DFT results

compound	symmetry	system	functional	remark	²⁹Si a_iso [MHz]	anisotropic part b of the silicon-29 hyperfine interaction (where A∥ = a + 2b) [MHz]
4H-silicon carbide	P6_3mc	rhodium dopant on a silicon site, 4H polytype, charge 0, spin 1/2, on the hexagonal site of Si, about Cs symmetry, nucleus: Si with 4 C at 1.87 to 1.89 Å, 3.12 Å from the atom with the most spin, mean of 2 alike	r2SCAN on HSE06 geometries	the isotropic part lacks core polarization	-21.9	-1.53